Relaxed structures from a DFT study of Er on Zr's site in HfZrO4 (P-1)

They can include metastable forms and reference structures, such as a clean host or a free molecule. Learned potentials proposed many of the starting structures, and made any amorphous part.

A periodic cell (ErHf12O48Zr11, charge +1), relaxed in r2SCAN with forces of up to 0.43 eV/Å left:
72
Lattice="-6.0065 5.1987 -5.2178 -6.0416 -5.2094 -5.2139 -3.3502 0.0228 10.493" pbc="T T T"
O -8.508 -0.991 -7.034
Er -10.34 0.131 -6.701
Hf -7.351 -2.426 -6.296
Hf -7.25 2.853 -6.271
O -8.792 1.436 -5.67
O -10.988 -1.361 -5.228
O -6.223 -3.957 -5.104
O -6.195 1.27 -5.09
O -11.431 1.372 -5.059
O -8.073 -1.793 -4.387
O -8.139 3.488 -4.409
O -8.725 0.86 -4.28
Hf -9.836 -2.808 -4.099
Hf -9.95 2.56 -4.091
Zr -6.824 -0.273 -3.766
Zr -12.037 -0.228 -3.683
O -5.327 -1.36 -2.717
O -10.416 -1.311 -2.666
O -5.395 3.792 -2.723
O -5.925 -3.812 -2.521
O -5.847 1.314 -2.488
O -10.753 1.378 -2.465
O -7.7 -0.778 -1.893
O -2.563 -1.01 -1.805
O -12.749 -0.868 -1.782
O -7.643 4.351 -1.743
Zr -14.469 0.246 -1.466
Zr -4.237 0.234 -1.503
Zr -9.441 0.149 -1.341
Hf -6.519 -2.368 -1.109
Hf -6.496 2.795 -1.06
O -8.231 -3.403 -0.786
O -8.22 1.734 -0.827
O -3.018 1.684 -0.756
O -4.911 -1.275 -0.111
O -10.062 -1.273 -0.012
O -5.379 1.271 0.123
O -10.515 1.293 0.2
O -12.404 -1.663 0.837
O -7.264 -1.652 0.767
O -7.255 3.497 0.826
Hf -8.933 -2.797 1.149
Hf -8.951 2.423 1.13
Zr -6.076 -0.162 1.541
Zr -0.919 -0.197 1.547
Zr -11.183 -0.209 1.648
O -7.774 0.922 1.831
O -2.659 0.867 1.83
O -7.718 -4.259 1.853
O -12.786 1.043 1.974
O -4.491 -1.288 2.544
O -9.532 -1.34 2.555
O -9.545 3.882 2.553
O -10.061 -3.852 2.786
O -10.05 1.397 2.816
O -4.954 1.405 2.755
O -6.774 -0.883 3.44
Zr -3.356 0.261 3.744
Zr -8.472 0.236 3.751
Hf -5.58 -2.35 4.2
Hf -5.582 2.827 4.189
O -7.241 -3.488 4.5
O -7.262 1.745 4.478
O -9.118 -1.273 5.163
O -4.016 -1.256 5.152
O -9.115 3.938 5.159
O -4.475 1.306 5.395
O -6.357 -1.66 6.029
Hf -8.031 -2.828 6.387
Hf -8.018 2.405 6.387
Zr -5.136 -0.21 6.797
O -6.831 0.93 7.118

A periodic cell (ErHf12O48Zr11, charge +3), relaxed in r2SCAN with forces of up to 0.35 eV/Å left:
72
Lattice="-6.0065 5.1987 -5.2178 -6.0416 -5.2094 -5.2139 -3.3502 0.0228 10.493" pbc="T T T"
O -9.205 1.926 -7.176
Er -10.398 0.073 -6.643
O -8.311 -0.735 -5.821
O -11.041 -1.399 -5.237
O -6.291 -3.924 -5.1
O -11.271 1.306 -5.052
O -6.231 1.323 -5.14
O -8.285 -1.556 -4.564
O -8.186 3.346 -4.588
Hf -4.708 -2.766 -4.035
Hf -9.913 2.466 -3.978
Zr -12.047 -0.238 -3.657
Zr -6.878 -0.114 -3.721
O -8.655 0.92 -3.464
O -10.479 -1.387 -2.699
O -5.326 -1.297 -2.69
O -5.379 3.82 -2.737
O -5.885 -3.853 -2.552
O -5.83 1.338 -2.509
O -10.952 1.349 -2.413
O -7.702 -1.008 -1.951
O -7.724 4.218 -1.903
O -12.778 -0.943 -1.775
O -2.427 -0.771 -1.758
Zr -9.337 0.192 -1.557
Zr -4.212 0.207 -1.509
Zr -14.434 0.206 -1.434
Hf -6.457 -2.395 -1.106
Hf -6.511 2.785 -1.092
O -8.134 1.642 -0.756
O -3.07 1.836 -0.843
O -8.116 -3.576 -0.719
O -9.983 -1.291 -0.103
O -4.887 -1.315 -0.091
O -5.389 1.224 0.122
O -10.44 1.276 0.129
O -7.279 -1.678 0.744
O -7.298 3.556 0.763
O -12.361 -1.585 0.959
Hf -8.898 -2.859 1.111
Hf -3.941 2.331 1.096
Hf -8.895 2.406 1.103
Zr -10.95 -0.192 1.431
Zr -0.964 -0.273 1.478
Zr -6.088 -0.241 1.539
O -2.635 0.919 1.772
O -7.673 -4.235 1.932
O -7.751 0.905 1.89
O -12.614 0.991 2.15
O -9.537 3.83 2.533
O -9.727 -1.371 2.597
O -4.507 -1.329 2.558
O -10.006 -3.883 2.769
O -10.047 1.304 2.772
O -4.958 1.34 2.765
O -6.85 -0.991 3.434
Zr -3.349 0.224 3.733
Zr -8.456 0.235 3.797
Hf -10.618 2.868 4.074
Hf -10.611 -2.551 4.21
Hf -5.613 -2.398 4.229
Hf -5.54 2.805 4.178
O -7.233 1.731 4.514
O -7.222 -3.608 4.692
O -4.037 -1.273 5.132
O -9.133 3.949 5.149
O -9.119 -1.323 5.24
O -4.45 1.311 5.38
O -6.331 -1.717 6.114
Hf -8.014 2.422 6.367
Zr -5.135 -0.187 6.776
O -6.848 0.923 7.075

A periodic cell (ErHf12O48Zr11, charge +3), relaxed in r2SCAN with forces of up to 0.45 eV/Å left:
72
Lattice="-6.0065 5.1987 -5.2178 -6.0416 -5.2094 -5.2139 -3.3502 0.0228 10.493" pbc="T T T"
O -8.808 -1.337 -7.543
O -8.986 1.665 -6.778
Er -10.44 0.049 -6.706
Hf -7.311 -2.508 -6.312
O -11.038 -1.393 -5.255
O -6.289 -3.91 -5.14
O -6.272 1.264 -5.12
O -11.289 1.303 -5.035
O -8.276 -1.517 -4.731
O -8.184 3.38 -4.579
Hf -9.84 -2.816 -4.181
Hf -4.754 -2.744 -4.101
Hf -4.814 2.313 -4.044
Hf -9.906 2.459 -3.982
Zr -6.981 -0.237 -3.722
Zr -12.031 -0.217 -3.647
O -8.666 0.928 -3.43
O -10.454 -1.362 -2.715
O -5.364 -1.338 -2.69
O -5.489 3.776 -2.734
O -5.859 -3.866 -2.571
O -5.868 1.294 -2.481
O -10.943 1.361 -2.387
O -7.749 -1.029 -1.918
O -7.744 4.208 -1.879
O -2.474 -0.86 -1.83
O -12.754 -0.936 -1.714
Zr -9.365 0.208 -1.508
Zr -4.231 0.189 -1.495
Zr -14.436 0.229 -1.432
Hf -6.465 -2.402 -1.087
Hf -6.512 2.772 -1.067
O -2.979 1.644 -0.752
O -8.109 -3.575 -0.677
O -8.127 1.626 -0.705
O -10.152 -1.264 -0.053
O -4.898 -1.325 -0.091
O -5.347 1.246 0.12
O -10.427 1.332 0.185
O -7.301 -1.621 0.729
O -7.29 3.608 0.773
Hf -8.901 -2.825 1.133
Hf -8.864 2.447 1.134
O -12.438 -1.527 1.475
Zr -0.987 -0.255 1.483
Zr -6.049 -0.216 1.519
Zr -10.902 -0.079 1.572
O -2.594 0.95 1.85
O -7.649 0.997 1.945
O -7.65 -4.185 1.976
O -12.527 1.296 2.266
O -9.523 3.892 2.547
O -9.562 -1.285 2.584
O -4.485 -1.326 2.55
O -10.019 -3.838 2.743
O -4.912 1.347 2.734
O -9.929 1.371 2.788
O -6.8 -0.961 3.423
Zr -3.326 0.223 3.746
Zr -8.368 0.267 3.817
Hf -5.48 2.751 4.065
Hf -10.595 2.905 4.099
Hf -5.594 -2.374 4.251
O -7.197 1.814 4.625
O -7.161 -3.656 4.769
O -9.139 -1.304 5.188
O -4.037 -1.258 5.158
O -9.102 3.948 5.18
O -4.458 1.34 5.363
O -6.407 -1.604 6.041
Zr -5.151 -0.163 6.776
O -6.863 0.955 7.125

A periodic cell (ErHf24O96Zr23, charge +3), relaxed in r2SCAN with forces of up to 0.10 eV/Å left:
144
Lattice="4.2063 -10.4216 -5.2528 -4.2767 -10.3946 5.2606 -6.9153 -0.0147 -10.4522" pbc="T T T"
Zr -3.643 -10.641 -14.186
O -2.54 -9.048 -13.026
O -4.356 -11.319 -12.272
O -4.325 -6.107 -12.251
Er -1.08 -10.346 -11.911
Hf -3.251 -12.852 -11.55
Hf -3.141 -7.606 -11.559
O -4.921 -13.935 -11.238
O -4.83 -8.711 -11.241
O -6.746 -11.706 -10.563
O -6.703 -6.488 -10.557
O -6.703 -1.289 -10.558
O -6.727 -16.948 -10.54
O -1.722 -11.815 -10.495
O -1.938 -9.107 -10.316
O -3.89 -6.947 -9.658
O -3.95 -17.374 -9.631
O -3.999 -12.145 -9.649
Hf -5.678 -13.238 -9.351
Hf -5.622 -8.014 -9.369
Hf -5.696 -18.385 -9.317
Hf -5.621 -2.814 -9.346
Hf -0.565 -7.964 -9.244
Zr -2.785 -15.859 -8.939
Zr -7.896 -15.837 -8.911
Zr -2.745 -10.67 -8.925
Zr -7.849 -10.628 -8.918
Zr -7.837 -5.427 -8.921
Zr -2.737 -5.428 -8.943
O 0.669 -9.508 -8.729
O -4.49 -14.746 -8.645
O -4.425 -9.511 -8.65
O -4.424 -4.307 -8.644
O -1.147 -11.796 -7.961
O -6.303 -16.929 -7.928
O -6.278 -11.753 -7.94
O -1.141 -6.572 -7.919
O -6.249 -6.549 -7.947
O -6.285 -1.394 -7.949
O -1.657 -14.276 -7.746
O -6.789 -14.236 -7.693
O -1.622 -9.07 -7.687
O -6.751 -9.042 -7.719
O -6.752 -3.872 -7.707
O -4.136 -18.91 -7.175
O 1.632 -11.375 -7.186
O -3.408 -16.422 -6.992
O -8.575 -11.308 -6.992
O -3.446 -11.306 -7.033
O -8.602 -6.151 -7.022
O -3.429 -6.073 -7.014
Zr -5.148 -10.175 -6.785
Zr -0.041 -10.217 -6.765
Zr -5.191 -15.395 -6.728
Zr -5.168 -5.006 -6.746
Hf -2.203 -17.97 -6.43
Hf -7.399 -12.8 -6.294
Hf -2.277 -12.809 -6.302
Hf -7.406 -7.599 -6.292
Hf -2.252 -7.592 -6.284
O -3.972 -3.406 -6.058
O -4.003 -13.874 -6.012
O -3.948 -8.673 -6.02
O 1.175 -8.735 -6.037
O -9.1 -13.848 -5.95
O -9.027 -8.801 -5.828
O -0.722 -16.884 -5.378
O -5.826 -16.903 -5.305
O -5.794 -11.702 -5.341
O -0.722 -11.693 -5.346
O -5.836 -6.514 -5.333
O -0.675 -6.47 -5.325
O -6.324 -14.324 -5.077
O -1.188 -14.345 -5.125
O -6.245 -9.141 -5.136
O -1.161 -9.125 -5.098
O -6.304 -3.978 -5.102
O -1.156 -3.91 -5.097
O -3.108 -17.487 -4.589
O -3.174 -1.535 -4.596
O 2.06 -12.106 -4.487
O 2.103 -6.921 -4.477
O -3.041 -12.16 -4.402
O -3.001 -6.92 -4.407
O -8.173 -11.996 -4.259
Hf -4.68 -8.01 -4.151
Hf -4.712 -13.278 -4.135
Hf 0.378 -13.237 -4.14
Hf 0.402 -8.03 -4.138
Hf -4.856 -2.871 -4.125
Zr -1.858 -15.891 -3.761
Zr -6.763 -10.609 -3.821
Zr -1.82 -10.638 -3.704
Zr -1.791 -5.42 -3.672
O -3.576 -14.81 -3.453
O 1.566 -14.715 -3.408
O -3.578 -9.567 -3.422
O 1.568 -9.516 -3.417
O -3.496 -4.218 -3.428
O -8.422 -9.415 -3.098
O -0.276 -16.988 -2.744
O -5.547 -11.796 -2.658
O -0.257 -11.784 -2.723
O -5.345 -6.569 -2.728
O -0.22 -6.558 -2.713
O -0.778 -19.48 -2.508
O -5.823 -14.304 -2.465
O -0.785 -14.299 -2.512
O -5.839 -9.095 -2.495
O -0.742 -9.061 -2.488
O -0.704 -3.836 -2.485
O -2.602 -16.586 -1.875
O -2.581 -11.323 -1.795
O -2.549 -6.082 -1.808
Zr -4.234 -15.426 -1.483
Zr 0.806 -15.413 -1.529
Zr -4.248 -10.191 -1.476
Zr 0.846 -10.183 -1.507
Zr 0.883 -4.965 -1.496
Zr -4.243 -4.939 -1.512
Hf -1.403 -18.034 -1.069
Hf -1.378 -12.812 -1.087
Hf -1.347 -7.583 -1.086
Hf -1.355 -2.372 -1.09
Hf -6.412 -12.965 -1.034
O -3.106 -13.891 -0.777
O -3.061 -8.686 -0.786
O -3.055 -3.477 -0.77
O -7.491 -11.138 -0.6
O -4.95 -11.704 -0.044
O -0.304 -19.53 0.109
O -0.326 -14.352 0.116
O -5.389 -9.074 0.103
O -0.265 -9.116 0.121
O -0.252 -3.909 0.128
O -2.138 -12.121 0.818
O -2.125 -6.905 0.785
Hf -3.827 -13.182 1.147
Hf -3.802 -7.995 1.099
Zr -6.026 -10.504 1.541
O -2.676 -14.705 1.857
O -2.64 -9.471 1.871
O -4.481 -11.724 2.537
Zr -3.371 -10.186 3.762

A periodic cell (ErHf12O48Zr11, charge +3), relaxed in HSE06 with forces of up to 0.11 eV/Å left:
72
Lattice="-6.0065 5.1987 -5.2178 -6.0416 -5.2094 -5.2139 -3.3502 0.0228 10.493" pbc="T T T"
O -9.186 1.911 -7.204
Er -10.385 0.064 -6.645
O -8.315 -0.748 -5.818
O -11.054 -1.401 -5.225
O -6.291 -3.935 -5.105
O -6.229 1.31 -5.138
O -11.265 1.299 -5.041
O -8.292 -1.522 -4.589
O -8.179 3.361 -4.589
Hf -4.713 -2.766 -4.043
Hf -9.908 2.471 -3.969
Zr -6.873 -0.114 -3.709
Zr -12.055 -0.24 -3.648
O -8.635 0.928 -3.447
O -10.489 -1.377 -2.694
O -5.331 -1.286 -2.686
O -5.401 3.817 -2.74
O -5.884 -3.857 -2.562
O -5.82 1.322 -2.506
O -10.935 1.336 -2.41
O -7.712 -1.012 -1.967
O -7.742 4.211 -1.915
O -12.791 -0.946 -1.786
O -2.438 -0.769 -1.773
Zr -9.335 0.189 -1.562
Zr -4.208 0.204 -1.508
Zr -14.434 0.206 -1.439
Hf -6.459 -2.395 -1.106
Hf -6.521 2.781 -1.091
O -3.075 1.826 -0.834
O -8.119 -3.591 -0.713
O -8.137 1.626 -0.749
O -9.987 -1.281 -0.104
O -4.887 -1.313 -0.094
O -5.386 1.21 0.127
O -10.441 1.269 0.13
O -7.277 -1.661 0.733
O -7.308 3.572 0.758
O -12.354 -1.574 0.964
Hf -8.892 -2.86 1.113
Hf -3.936 2.327 1.099
Hf -8.897 2.406 1.109
Zr -10.947 -0.19 1.423
Zr -0.969 -0.272 1.483
Zr -6.094 -0.239 1.544
O -2.625 0.913 1.788
O -7.656 -4.229 1.95
O -7.734 0.91 1.905
O -12.585 1.015 2.161
O -9.549 3.844 2.531
O -9.74 -1.363 2.593
O -4.523 -1.324 2.56
O -9.995 -3.89 2.763
O -10.027 1.298 2.769
O -4.945 1.334 2.768
O -6.868 -0.995 3.418
Zr -3.345 0.22 3.73
Zr -8.455 0.234 3.79
Hf -10.618 2.872 4.073
Hf -10.613 -2.556 4.208
Hf -5.618 -2.396 4.227
Hf -5.541 2.803 4.178
O -7.237 1.72 4.518
O -7.229 -3.618 4.692
O -4.041 -1.263 5.13
O -9.135 3.959 5.145
O -9.126 -1.316 5.242
O -4.447 1.304 5.381
O -6.335 -1.698 6.102
Hf -8.012 2.42 6.368
Zr -5.14 -0.185 6.779
O -6.834 0.93 7.093

A periodic cell (ErHf12O48Zr11, charge +3), relaxed in DD-RSH-CAM with forces of up to 0.37 eV/Å left:
72
Lattice="-6.0065 5.1987 -5.2178 -6.0416 -5.2094 -5.2139 -3.3502 0.0228 10.493" pbc="T T T"
O -9.171 1.89 -7.182
Er -10.389 0.063 -6.645
O -8.329 -0.775 -5.845
O -11.065 -1.411 -5.228
O -6.279 -3.934 -5.099
O -6.218 1.305 -5.134
O -11.256 1.296 -5.031
O -8.294 -1.512 -4.599
O -8.187 3.37 -4.604
Hf -4.715 -2.761 -4.046
Hf -9.906 2.473 -3.964
Zr -6.874 -0.112 -3.704
Zr -12.061 -0.243 -3.65
O -8.623 0.939 -3.431
O -10.502 -1.371 -2.701
O -5.34 -1.283 -2.689
O -5.416 3.817 -2.748
O -5.873 -3.851 -2.56
O -5.809 1.317 -2.501
O -10.92 1.337 -2.402
O -7.72 -1.018 -1.982
O -7.751 4.199 -1.931
O -12.805 -0.961 -1.805
O -2.449 -0.781 -1.795
Zr -9.333 0.189 -1.561
Zr -4.205 0.203 -1.506
Zr -14.428 0.207 -1.438
Hf -6.464 -2.392 -1.107
Hf -6.527 2.778 -1.092
O -3.058 1.795 -0.803
O -8.112 -3.6 -0.698
O -8.129 1.611 -0.733
O -10.003 -1.277 -0.112
O -4.901 -1.316 -0.096
O -5.375 1.207 0.135
O -10.431 1.273 0.137
O -7.288 -1.645 0.719
O -7.318 3.586 0.74
O -12.362 -1.562 0.945
Hf -8.887 -2.859 1.115
Hf -3.93 2.325 1.101
Hf -8.894 2.407 1.11
Zr -10.952 -0.186 1.418
Zr -0.974 -0.272 1.481
Zr -6.098 -0.238 1.543
O -2.615 0.917 1.808
O -7.716 0.929 1.923
O -7.645 -4.218 1.965
O -12.578 1.031 2.168
O -9.563 3.845 2.522
O -9.76 -1.361 2.584
O -4.537 -1.319 2.552
O -9.979 -3.893 2.771
O -10.01 1.298 2.77
O -4.927 1.335 2.777
O -6.88 -1.004 3.402
Zr -3.34 0.22 3.732
Zr -8.45 0.237 3.788
Hf -10.62 2.874 4.066
Hf -10.611 -2.561 4.211
Hf -5.622 -2.393 4.225
Hf -5.544 2.803 4.176
O -7.228 1.706 4.534
O -7.221 -3.628 4.705
O -4.054 -1.262 5.123
O -9.146 3.96 5.137
O -9.137 -1.317 5.239
O -4.435 1.307 5.388
O -6.348 -1.679 6.086
Hf -8.009 2.421 6.366
Zr -5.144 -0.183 6.778
O -6.821 0.951 7.115
